| compound | space group | functional | E_f [eV/atom] |
|---|---|---|---|
| Cs₂WCl₄F₂ | I4/mmm | r2SCAN+rVV10 | -2.1 |
| Ca(HF₂)₂ | Fddd | GGA-PBE | -2.6 |
| MgTi(BO₃)₂ | R-3 | r2SCANh | -2.9 |
| half-Heusler LiMgSb | F-43m | r2SCANh | -0.7 |
| NaMgBi | P4/nmm | r2SCAN+rVV10 | -0.5 |
| LiSc₂Al | Fm-3m | GGA-PBE | -0.2 |
| EuMg(CO₃)₂ | Pmc2₁ | r²SCAN | -2.2 |
| ordered K₀.₅Na₀.₅Cu₂Te₂ | P6₃/mmc | r²SCAN | -0.4 |